Si3H8(ad) → SiH3SiHSiH3(ad) + H(ad) on RuSi(110) (CsCl prototype, Ru/Si-terminated) with PF3 precoverage 3.1 nm⁻², surface cell area 0.97 nm² by rev-vdW-DF2 (remark: not checked against measurements; an adsorbate has partly split; it may split as it lands; an adsorbed state may be short-lived) → reaction energy with each species adsorbed separately -0.10 eV
amorphous InGaZnO4 slab bearing 6.9 OH per square nanometer of surface, band of the bend of OH bonded to Ga and In (the 2nd highest in wavenumber of 4 such; one mode per cell) at the reacting site before the step O-H* + O-AlCl2* → (O)2AlCl* + HCl (earlier: AlCl3 monomer binds at O-H and loses Cl as HCl), cell area 1.2 nm² by DFT (PBEsol) (remark: not checked against measurements; one small patch, and a learned potential made the glass; other bonds also changed, which the equation doesn't show) → IR intensity per cell with the field normal to the surface 4.5 km/mol
GeS2 in non-crystalline form, reaction Ge-S + HCl → Ge-Cl + H-S of one molecule with one Ge-S bond, avg. over 3 typical bond sites by rev-vdW-DF2 on r²SCAN+rVV10 geometries (remark: the same calculation in r2SCAN+rVV10 missed its lab check on reaction energies; a learned potential made the glass) → reaction energy relative to the gas-phase molecule and the pristine glass (negative = exothermic) 0.00 eV
clean (0001) facet of α-phase Al2O3, ordered monolayer of the phosphonic acid C7H9O3P (R-PO(OH)2 → RPO3H* + H*, R = benzyl, H* on a surface anion), 5.11 molecules/nm², 2 per cell by r²SCAN+rVV10 on rev-vdW-DF2 geometries (remark: this kind of calculation missed its lab check; such changes were mostly too negative; protons moved, so the layer isn't quite the equation's product; the molecules pull a cation off the surface, and may etch it) → work function shift relative to the uncoated surface, from the vacuum potential step in the absence of band bending -0.68 eV
amorphous ternary oxide containing indium and zinc in a mole ratio of 1 to 2, O atom (bonded to 2 In and 2 Zn; 3.08 Å from the defect) at an O vacancy with one H 2.9 Å away (charge -1; as H on metal; the missing O was bonded to 4 Zn; the metals nearest to the vacant site are Zn at 1.5 Å, Zn at 1.6 Å, Zn at 1.8 Å, Zn at 2.3 Å and Zn at 3.2 Å) by HSE06 on r²SCAN geometries (remark: such values missed their lab check; a learned potential made the glass; it may ionize in a larger cell; metals trap two of the electrons, and in HSE06 such forms are almost never as stable as charge +1; the sign means little, as η is near 1) → ¹⁷O quadrupolar coupling constant C_Q 2.10 MHz
Ta(CH3)3Cl2* on Al-terminated Al3Ta(110) precovered by CH3* at 7.2 nm⁻², surface cell area 1.4 nm² by rev-vdW-DF2 (remark: the layer has a lower arrangement that the search missed) → r_max(Ta–C), adsorbate-internal bonds 2.15 Å, r_max(Ta–Cl), adsorbate-internal bonds 2.33 Å
otherwise clean (110)-oriented InP surface, reaction AsH3(g) + Cl* → AsH2* + HCl(g) (exchange with a surface group; the molecule's H atom bonds to the surface group's Cl atom, and the rest of the molecule stays on the surface) at a surface In atom, with an H-terminated P neighbour, 1.47 nm² supercell by r²SCAN+rVV10 (remark: the saddle may be that of another motion) → difference in zero-point energy between the transition state and the adsorbed state -0.04 eV, ΔZPE of the transition state relative to the separated reactants 0.02 eV
monoclinic zirconium dioxide in P21/c, La–Ti defect pair (La_Zr–Ti_Zr), charge -2, spin 1/2, about C1 symmetry, nucleus: La with 7 O at 2.27 to 2.48 Å, part of the defect, 3.8 Å from the atom with the most spin by DD-PBE0 on HSE06 geometries → Voronoi spin population of the atom 0.002 electrons
gaseous ZnClBr, name: bromochlorozinc by G0W0@ωB97X-D3(BJ)//ωB97X-D3(BJ) (remark: not checked against measurements) → electron binding energy of occupied level 8, numbered downward from the highest with degenerate levels taken together 25.1 eV
(2×2)-O/Ru(0001) with 1/4 ML of O at hcp sites, reaction InMe3 → InMe2* + Me* (dissociative adsorption), 1.01 nm² surface cell by RPBE//r²SCAN+rVV10 (remark: r2SCAN+rVV10 missed its lab check on barriers; a barrierless path may exist; a higher saddle may lie on the way; the saddle covers only a later part of the step; the saddle covers only part of the step; the saddle may be that of another motion) → barrier for the reverse reaction 0.36 eV
V_O–F pair near the amorphous SiO2/1L MoS2 heterointerface, distance from interface 1 into the amorphous SiO2: 1.8 Å by r²SCAN+rVV10 (remark: one site in one model; includes a wider rearrangement of the stack; the same calculation in HSE06 missed its lab check) → CTL (+1/0) referenced to the VBM of single-layer MoS2 1.38 eV
amorphous oxide with a metal composition of In:Ga:Zn = 4:1:1, In atom (bonded to 5 O; 2.91 Å from the defect) at an O vacancy holding two H (charge 0; as two H on metals; the missing O was bonded to 3 In; nearest metals In at 2.1 Å, In at 2.2 Å, In at 2.2 Å, In at 3.0 Å and In at 3.4 Å) by r2SCAN meta-GGA (remark: such values missed their lab check, which had only other elements; a learned potential made the glass; the sign means little, as η is near 1) → ¹¹⁵In C_Q 165 MHz, quadrupolar asymmetry 0.94